Simulation summary

DFT-r2SCAN run on calcium hexafluoroplumbate (R-3) finished: volume = 16.9 Å^3/atom
DFT-r2SCAN run on BeCaSi (P4/nmm) finished: volume = 18.2 Å^3/atom
DFT-r2SCAN run on Y3O4Br (R-3m) finished: volume = 16.5 Å^3/atom
vdW-DF3-opt2 run on Nb2CSe2 (P-3m1) finished: volume = 17.1 Å^3/atom
DFT-r2SCAN run on ScLi4TeBr5 (C2/m) finished: volume = 24.6 Å^3/atom
DFT-r2SCAN run on Th2CN4 (Cmce) finished: volume = 14.7 Å^3/atom
r2SCAN+rVV10 run on K4O3 (C2/m) finished: volume = 19.7 Å^3/atom
DFT-r2SCAN run on TlRhNbLi (F-43m) finished: volume = 16.1 Å^3/atom